MgGeAs₂ in #122 was studied in r2SCAN, where its unit-cell parameter a equals 5.961 Å and its lattice parameter c equals 11.09 Å.

A Ge-for-Si substitution (site 4 of 4) in IrPt₂PdSi₄ in #6 (6.25% Ge doping) was studied in r2SCAN, where its unit-cell parameter a equals 5.546 Å, its b lattice parameter equals 3.557 Å, its lattice parameter c equals 6.029 Å, its average distance from the impurity site to the 8 nearest atoms equals 2.627 Å and its relative change in volume per atom equals 0.585 %.

Within r2SCAN, Ga substituting for Zn in Ba2ZnTe2F2 in P-4m2 (1 in 4) is found to have a unit-cell parameter a of 4.475 Å, a lattice parameter c of 9.509 Å, an average distance from the impurity site to the 4 nearest atoms of 2.796 Å and a relative change in volume per atom of 1.389 %.

Within r2SCAN, Cd₄SSe₂Te in #160 is found to have a unit-cell parameter a of 4.367 Å and a lattice parameter c of 42.86 Å.